* SnSi$_3$ (space group R3m, rhombohedral), uniaxially strained by +1.5% along [11$\bar{2}$0], zero transverse strain: PET-OMAD-S (machine-learned potential) lowest zone-center optical phonon frequency (negative if imaginary) 65.82 cm⁻¹
* AgIn (space group P$\bar{6}$m2, hexagonal), ε$_{biax}$ = +2% in the (11$\bar{2}$0) plane: r²SCAN+rVV10 average DOS within approximately ±0.2 eV of the Fermi level 0.257 states/eV per atom, average band velocity magnitude at E$_F$ 12.36 10⁵ m/s
* MgZn$_2$O$_3$ (space group P$\bar{3}$m1, trigonal), under an applied pressure of 6 GPa: PBE+D4 (remark: without LO-TO splitting) highest-frequency Γ mode without LO–TO splitting 578 cm⁻¹
* Hg$_3$Zn (space group Pm$\bar{3}$m, cubic): PW91 calculated VBM–CBM gap 0.00 eV
* BiPN2Cl4 (space group Cm): DFT (LDA) (remark: doubtful: it includes the strain energy of another functional's geometry) formation energy -0.27 eV atom⁻¹
* SnSi$_6$Ge$_7$ (space group R3m, rhombohedral): PET-MAD-S 1.6 (machine-learned potential) polycrystalline shear modulus in the Voigt-Reuss-Hill approximation 42.53 GPa, Young's modulus E in the Hill approximation 107.0 GPa, stiffness matrix element C11 135.1 GPa, stiffness matrix element C12 45.61 GPa, stiffness matrix element C13 37.61 GPa, stiffness matrix element C33 149.3 GPa
* CaH$_{12}$O$_6$Br$_2$ (space group P321, trigonal), uniaxially strained by +1% along [0001], zero transverse strain: LAK (remark: doubtful) direction-averaged hole mass m$_h$ (harmonic mean) 1.382 m0
* MoSSe (space group P$\bar{6}$m2, hexagonal), -1% strain applied along the [11$\bar{2}$0] axis: MACE-MPA-0+D3(BJ) (machine-learned potential) total energy per atom referenced to zero strain 1.348 meV atom⁻¹, uniaxial tensile stress (negative in compression) -2.308 GPa
* Sr$_2$HfZrO$_6$ (space group I4/m, tetragonal), ε$_{biax}$ = -1% in the (110) plane: DFT (PBE) total energy per atom referenced to zero strain 3.310 meV atom⁻¹, average in-plane stress (σ$_{xx}$ + σ$_{yy}$)/2 (tensile > 0) -3.687 GPa
* Ag$_2$Mg$_2$CO (space group R3m, rhombohedral), biaxially strained by +1.6% in the (0001) plane, cell otherwise fixed: DFT (PBEsol) average nearest-neighbor distance 2.229 Å, smallest first-neighbour distance of magnesium 1.920 Å, maximum distance from Mg to its first-shell neighbors 2.267 Å
* Cs2LiAsBr6 (space group P4/mmm), on the lattice of Cs2LiSbBr6: DFT (r2SCAN) calculated VBM–CBM gap 0.00 eV
* Sb$_4$P$_3$I$_3$ (space group Pm, monoclinic): DFT (PBEsol) cell volume per atom 28.9 Å^3/atom